DFT results

Zn4In2O7 in P6_3/mmc was studied in HSE06 hybrid DFT, where its calculated energy gap equals 2.27 eV. Within HSE06 hybrid DFT, BaCuSi2BS7 in P3_1 is found to have a calculated energy gap of 2.05 eV. ScAl7O12 in R-3 was studied in HSE06 hybrid DFT, where its calculated energy gap equals 6.42 eV. Tl7Ca2Cd12Te9F17 in P-4m2 was studied in r2SCAN meta-GGA, where its calculated energy gap equals 1.47 eV. La2Y2O5(O2) in C2/m was studied in HSE06 hybrid DFT, where its calculated energy gap equals 5.27 eV. Within r2SCAN meta-GGA, NdMg3Pt2 in P6/mmm (remark: 4f levels left out) is found to have a calculated energy gap of 0.00 eV. Within HSE06 hybrid DFT, CdIn3GeN5 in P2_1 is found to have a calculated energy gap of 1.19 eV. Within r2SCAN meta-GGA, Hf6BeGe2 in P-62m is found to have a calculated energy gap of 0.00 eV. Nb3SnP2 in P-6m2 was studied in r2SCAN meta-GGA, where its calculated energy gap equals 0.00 eV. Within r2SCAN meta-GGA, Ta2W2Re in I4/mmm is found to have a calculated energy gap of 0.00 eV. W5O12 in Aem2 was studied in HSE06 hybrid DFT, where its calculated energy gap equals 0.26 eV. Hf5ZnB8 in P-6m2 was studied in r2SCAN meta-GGA, where its calculated energy gap equals 0.00 eV. NaMgZnAlS4 in I-4 (start: r²SCAN) was studied in GW (G0W0@r2SCAN), where its calculated energy gap equals 4.90 eV. Ti2GaN in P6_3/mmc was studied in r2SCAN meta-GGA, where its calculated energy gap equals 0.00 eV. Within r2SCANh, CsK3SnGe8 in I4mm is found to have a calculated energy gap of 1.73 eV. Within r2SCAN meta-GGA, AlB2-type HfB2 in P6/mmm is found to have a calculated energy gap of 0.00 eV. Measurements on it find a band gap of 0 eV (a metal, no gap). Within HSE06 hybrid DFT, magnetoplumbite-type SrGa6Al6O19 is found to have a calculated energy gap of 4.96 eV. LaYScAlO6 in Pc was studied in evGW0, where its calculated energy gap equals 8.07 eV. Within r2SCAN meta-GGA, V16Zn5Ga3C6 in P-6m2 is found to have a calculated energy gap of 0.00 eV. Within TASK, Zn2SiO5 in Imm2 is found to have a calculated energy gap of 4.00 eV. ZnIn2SnN4 in Pmn2_1 was studied in HSE06 hybrid DFT, where its calculated energy gap equals 0.99 eV. Within HSE06 hybrid DFT, BiGaGe6O16 in Pmmn is found to have a calculated energy gap of 2.04 eV. Within r2SCAN meta-GGA, α-NaFeO2-type SrHfN2 is found to have a calculated energy gap of 0.64 eV. Within HSE06 hybrid DFT, CaCo2O4 in P21/m is found to have a calculated energy gap of 4.10 eV. Tl3Sr2YO8 in P2_1/m was studied in r2SCAN meta-GGA, where its calculated energy gap equals 1.38 eV. Within GGA-PBEsol, Ca2PbHfO6 in P21/m is found to have a calculated energy gap of 2.04 eV. Within r2SCAN meta-GGA, Ti15C8 in Cm is found to have a calculated energy gap of 0.00 eV. Tl7CaCd12Te8F17 in Imm2 was studied in HSE06 hybrid DFT, where its calculated energy gap equals 1.39 eV. Ta4CO in P-3m1 was studied in r2SCAN meta-GGA, where its calculated energy gap equals 0.00 eV. Within HSE06 hybrid DFT, MgVO2 in R-3m is found to have a calculated energy gap of 3.25 eV. Within HSE06 hybrid DFT, Al2Si8C9O in Pmc2_1 is found to have a calculated energy gap of 3.23 eV. Within GW (G0W0@r2SCAN), low cristobalite (silica) is found to have a calculated energy gap of 9.59 eV. In the lab, SiO2 (quartz, P3121) shows a band gap of 9.0 eV (approximate).